{"compound": "β-Si3N4(0001) with 6.0 Si-H and 6.0 NH per nm²", "system": "RuO4 adsorbed, 1.50 nm² cell", "method": "transition-state theory on rev-vdW-DF2//r2SCAN+rVV10", "remark": "not checked against measurements; an electron probably moves on adsorption", "Arrhenius activation energy of molecular desorption at 250 °C [eV]": 0.36, "log10(k_des/s⁻¹) for molecular desorption at 150 °C": 10.8, "log10(k_des/s⁻¹) for molecular desorption at 250 °C": 11.7, "log10(k_des/s⁻¹) for molecular desorption at 350 °C": 12.2, "log10(k_des/s⁻¹) for molecular desorption at 450 °C": 12.6}
{"compound": "amorphous TiO2 with 4.1 OH/nm²", "system": "bis(cyclopentadienyl)dimethylhafnium adsorbed, lateral cell area: 1.46 nm²", "method": "transition-state theory on rev-vdW-DF2//r2SCAN+rVV10", "remark": "not checked against measurements; one patch of a glass that a learned potential made", "Arrhenius activation energy of molecular desorption at 250 °C [eV]": 0.79, "log10(k_des/s⁻¹) for molecular desorption at 150 °C": 8.7, "log10(k_des/s⁻¹) for molecular desorption at 250 °C": 10.5, "log10(k_des/s⁻¹) for molecular desorption at 350 °C": 11.7, "log10(k_des/s⁻¹) for molecular desorption at 450 °C": 12.6}